* ScPd3(100) [Pm-3m] on InGaN2(100) [Pmc2_1] [wurtzite (11-20)]: r2SCAN+rVV10 (remark: this method failed a lab check: work of separation) work of separation 3.39 J/m²
* Pnma SrSnO3(010) on Amm2 KNbO3(010), fit 4: r2SCAN+rVV10 work of separation 1.41 J/m², shortest distance across 1.96 Å, interface dipole -1.06 eV
* amorphous Tm0.9Ti0.1O1.55 on GaN: r2SCAN with hybrid band edges (remark: a learned potential made the glass; this method failed a lab check: barrier for electrons; 4f levels left out) electron barrier 1.36 eV
* Fm-3m Ag(111) on Pmn21 Ag3PSe4(010): r2SCAN+rVV10 (remark: this method failed a lab check: work of separation) work of separation 0.977 J/m²
* Ag(111) on Al2O3(100) (β-gallia structure): r2SCAN+rVV10 spacing 2.89 Å
* TaN(10-10) [P-6m2] on OsP2(101) [Pnnm], fit 2: r2SCAN+rVV10 shortest distance across 1.80 Å, interface dipole 1.00 eV
* Fm-3m Pt(111) on Fd-3m ScNi2(111): r2SCAN+rVV10 work of separation 5.41 J/m², shortest distance across 2.58 Å, contact potential 2.06 eV
* Sb(0001) on anatase-type TiO2(001): r2SCAN+rVV10 spacing 2.69 Å
* OsAl2(001) [I4/mmm] on NaF(100) [Fm-3m], fit 2: r2SCAN+rVV10 work of separation 0.362 J/m², shortest distance across 1.90 Å, interface dipole 2.60 eV
* Zr(0001) on C-ended Ti3AlC(111) (antiperovskite structure): r2SCAN+rVV10 work of separation 4.54 J/m², work of adhesion (at most twice the metal's surface energy) 3.90 J/m², contact angle 0 degrees, spacing 1.33 Å
* Rh(111) on ZrSiO4(101): r2SCAN+rVV10 (remark: this method failed a lab check: a work of adhesion's change between two substrates) work of separation 1.35 J/m², work of adhesion (at most twice the metal's surface energy) 1.35 J/m², contact angle 120 degrees
* amorphous Hf2Tm2O7 on 4H-SiC: r2SCAN with hybrid band edges (remark: a learned potential made the glass; 4f levels left out) hole barrier 2.42 eV
* I4/mmm MoSi2(001) on P21/c Ag2SiS3(001): r2SCAN+rVV10 with HSE06 band edges (remark: this method failed a lab check: a barrier's change between two metals on one substrate) electron barrier 1.01 eV, hole barrier 1.50 eV
* ZnTiO3(0001) [R-3]/Sb2Te2Se(0001) [R-3m] interface: r2SCAN+rVV10 with HSE06 band edges valence offset (film less substrate) -1.36 eV, conduction offset (film less substrate) 3.19 eV
* GeTe(111) [Fm-3m]/Ba2Bi2O5(10-1) [P2_1/c] interface: r2SCAN+rVV10 with HSE06 band edges valence offset (film less substrate) 2.39 eV, conduction offset (film less substrate) -0.0612 eV
* V3Ge(110) [Pm-3n] on NdHg(110) [Pm-3m]: r2SCAN+rVV10 work of separation 2.73 J/m², shortest distance across 2.63 Å, contact potential 0.400 eV